DFT results

## orthorhombic strontium scandium sulfide (SrSc$_{2}$S$_{4}$) (Pnma, No. 62)
DFT (r2SCAN) results
CB to CB+1 separation ΔE at the CBM k-point: 0.47 eV
smallest energy separation to the next band among states near the valence band maximum: 0.08 eV
effective hole mass m$_{h}$* along the direction of smallest mass: 0.39 m₀
maximum eigenvalue of the hole effective-mass tensor: 2.35 m₀
energy separation between the VBM and the opposite-spin valence band edge: 0.00 eV
vertical energy spacing from the valence band edge to the next band below: 0.17 eV

## beta-sodium aluminate
r2SCAN+rVV10 results
CB to CB+1 separation ΔE at the CBM k-point: 3.71 eV
smallest energy separation to the next band among states near the valence band maximum: 0.00 eV
effective hole mass m$_{h}$* along the direction of smallest mass: 3.75 m₀
maximum eigenvalue of the hole effective-mass tensor: 7.24 m₀
energy separation between the VBM and the opposite-spin valence band edge: 0.00 eV
vertical energy spacing from the valence band edge to the next band below: 0.00 eV

## rhombohedral yttrium cobalt oxide (Y$_{3}$CoO$_{6}$) (R-3, No. 148)
r2SCAN+rVV10 results
CB to CB+1 separation ΔE at the CBM k-point: 0.12 eV
smallest energy separation to the next band among states near the valence band maximum: 0.00 eV
effective hole mass m$_{h}$* along the direction of smallest mass: 12.63 m₀
maximum eigenvalue of the hole effective-mass tensor: 15.08 m₀
energy separation between the VBM and the opposite-spin valence band edge: 0.00 eV
vertical energy spacing from the valence band edge to the next band below: 0.18 eV

## trigonal Cu$_{2}$BaGeS$_{4}$ (P3$_{1}$21, No. 152)
DFT (r2SCAN) results
CB to CB+1 separation ΔE at the CBM k-point: 0.62 eV
smallest energy separation to the next band among states near the valence band maximum: 0.00 eV
effective hole mass m$_{h}$* along the direction of smallest mass: 0.92 m₀
maximum eigenvalue of the hole effective-mass tensor: 3.93 m₀
energy separation between the VBM and the opposite-spin valence band edge: 0.00 eV
vertical energy spacing from the valence band edge to the next band below: 0.03 eV

## wolframite-type scandium tantalate
r2SCAN+rVV10 results
CB to CB+1 separation ΔE at the CBM k-point: 0.02 eV
smallest energy separation to the next band among states near the valence band maximum: 0.00 eV
effective hole mass m$_{h}$* along the direction of smallest mass: 2.61 m₀
maximum eigenvalue of the hole effective-mass tensor: 6.53 m₀
energy separation between the VBM and the opposite-spin valence band edge: 0.00 eV
vertical energy spacing from the valence band edge to the next band below: 0.24 eV

## KHoS2 (R-3m)
DFT (r2SCAN) results
CB to CB+1 separation ΔE at the CBM k-point: 2.95 eV
smallest energy separation to the next band among states near the valence band maximum: 0.00 eV
effective hole mass m$_{h}$* along the direction of smallest mass: 0.61 m₀
maximum eigenvalue of the hole effective-mass tensor: 4.15 m₀
energy separation between the VBM and the opposite-spin valence band edge: 0.00 eV
vertical energy spacing from the valence band edge to the next band below: 0.00 eV

## rhombohedral gadolinium bismuth telluride (GdBiTe$_{3}$) (R3m, No. 160)
r2SCAN+rVV10 results
CB to CB+1 separation ΔE at the CBM k-point: 0.26 eV
smallest energy separation to the next band among states near the valence band maximum: 0.11 eV
effective hole mass m$_{h}$* along the direction of smallest mass: 0.64 m₀
maximum eigenvalue of the hole effective-mass tensor: 0.68 m₀
energy separation between the VBM and the opposite-spin valence band edge: 0.06 eV
vertical energy spacing from the valence band edge to the next band below: 0.19 eV

## zinc-blende ZnSe (F-43m, No. 216)
r2SCAN+rVV10 results
CB to CB+1 separation ΔE at the CBM k-point: 4.43 eV
smallest energy separation to the next band among states near the valence band maximum: 0.00 eV
effective hole mass m$_{h}$* along the direction of smallest mass: 0.64 m₀
maximum eigenvalue of the hole effective-mass tensor: 0.64 m₀
energy separation between the VBM and the opposite-spin valence band edge: 0.00 eV
vertical energy spacing from the valence band edge to the next band below: 0.00 eV
experiment: hole mass 0.6 m_e (zincblende, 300 K)

## rhombohedral magnesium orthotellurate (R-3, No. 148)
r2SCAN+rVV10 results
CB to CB+1 separation ΔE at the CBM k-point: 1.66 eV
smallest energy separation to the next band among states near the valence band maximum: 0.12 eV
effective hole mass m$_{h}$* along the direction of smallest mass: 6.35 m₀
maximum eigenvalue of the hole effective-mass tensor: 6.52 m₀
energy separation between the VBM and the opposite-spin valence band edge: 0.00 eV
vertical energy spacing from the valence band edge to the next band below: 0.18 eV

## rhombohedral Mg$_{5}$SeS$_{4}$ (R-3m, No. 166)
DFT (r2SCAN) results
CB to CB+1 separation ΔE at the CBM k-point: 1.15 eV
smallest energy separation to the next band among states near the valence band maximum: 0.00 eV
effective hole mass m$_{h}$* along the direction of smallest mass: 0.74 m₀
energy separation between the VBM and the opposite-spin valence band edge: 0.00 eV
vertical energy spacing from the valence band edge to the next band below: 0.00 eV

## orthorhombic In$_{2}$MgGeN$_{4}$ (Pmn2$_{1}$, No. 31)
DFT (r2SCAN) results
CB to CB+1 separation ΔE at the CBM k-point: 2.78 eV
smallest energy separation to the next band among states near the valence band maximum: 0.00 eV
effective hole mass m$_{h}$* along the direction of smallest mass: 1.39 m₀
maximum eigenvalue of the hole effective-mass tensor: 2.29 m₀
energy separation between the VBM and the opposite-spin valence band edge: 0.00 eV
vertical energy spacing from the valence band edge to the next band below: 0.06 eV

## calcite-type InBO3 (R-3c)
r2SCAN+rVV10 results
CB to CB+1 separation ΔE at the CBM k-point: 3.53 eV
smallest energy separation to the next band among states near the valence band maximum: 0.20 eV
effective hole mass m$_{h}$* along the direction of smallest mass: 1.36 m₀
maximum eigenvalue of the hole effective-mass tensor: 3.92 m₀
energy separation between the VBM and the opposite-spin valence band edge: 0.00 eV
vertical energy spacing from the valence band edge to the next band below: 0.56 eV

## orthorhombic distrontium cerate (Pbam, No. 55)
a calculation of effective masses (r2SCAN on HSE06's structure, without spin-orbit coupling) results
CB to CB+1 separation ΔE at the CBM k-point: 0.00 eV
smallest energy separation to the next band among states near the valence band maximum: 0.01 eV
effective hole mass m$_{h}$* along the direction of smallest mass: 3.73 m₀
maximum eigenvalue of the hole effective-mass tensor: 4.39 m₀
energy separation between the VBM and the opposite-spin valence band edge: 0.00 eV
vertical energy spacing from the valence band edge to the next band below: 0.11 eV

## rhombohedral potassium tetraselenoantimonate (R3c, No. 161)
DFT (r2SCAN) results
CB to CB+1 separation ΔE at the CBM k-point: 0.20 eV
smallest energy separation to the next band among states near the valence band maximum: 0.00 eV
effective hole mass m$_{h}$* along the direction of smallest mass: 1.36 m₀
maximum eigenvalue of the hole effective-mass tensor: 2.04 m₀
energy separation between the VBM and the opposite-spin valence band edge: 0.00 eV
vertical energy spacing from the valence band edge to the next band below: 0.00 eV

## monoclinic GeTe$_{2}$O$_{6}$ (P2$_{1}$/c, No. 14)
DFT (r2SCAN) results
CB to CB+1 separation ΔE at the CBM k-point: 0.68 eV
smallest energy separation to the next band among states near the valence band maximum: 0.00 eV
effective hole mass m$_{h}$* along the direction of smallest mass: 2.13 m₀
maximum eigenvalue of the hole effective-mass tensor: 5.73 m₀
energy separation between the VBM and the opposite-spin valence band edge: 0.00 eV
vertical energy spacing from the valence band edge to the next band below: 0.18 eV

## rhombohedral magnesium mercury oxide (MgHgO$_{2}$) (R-3m, No. 166)
DFT (r2SCAN) results
CB to CB+1 separation ΔE at the CBM k-point: 3.14 eV
smallest energy separation to the next band among states near the valence band maximum: 0.00 eV
effective hole mass m$_{h}$* along the direction of smallest mass: 1.42 m₀
maximum eigenvalue of the hole effective-mass tensor: 2.83 m₀
energy separation between the VBM and the opposite-spin valence band edge: 0.00 eV
vertical energy spacing from the valence band edge to the next band below: 0.00 eV